Simulation summary

Al$_3$Cr$_4$TiO$_{12}$ (R$\bar{3}$) by r2SCAN → volumetric mass density 4.70 g/cm^3, energy relative to competing phases 42 meV per atom, cohesion energy 5.99 eV/atom
AgRh2Se4 (Fd-3m) by r2SCAN+rVV10 → formation energy from the elements -0.42 eV/atom